{"formula": "tetragonal Y-Mg-Cu compound Y5Mg4Cu", "sg": "No. 123", "xc": "r²SCAN", "volume [Å³ per atom]": 26.2}
{"formula": "orthorhombic manganese gallium selenide (MnGaSe3)", "sg": "No. 36", "xc": "r²SCAN+rVV10", "band centre from the Fermi level (filled shells, Se 4p) [eV]": -3.12}
{"formula": "monoclinic RaCmCl5", "sg": "No. 15", "xc": "r²SCAN+rVV10", "site moments (Cm) [μB]": 6.72}
{"formula": "cubic silver cobalt sulfide (AgCo5S8)", "sg": "No. 216", "xc": "r²SCAN", "absorption of a small sphere in water (400 to 700 nm) [μm²/μm³]": 15, "absorption of a small sphere in water (700 to 1350 nm) [μm²/μm³]": 6.0}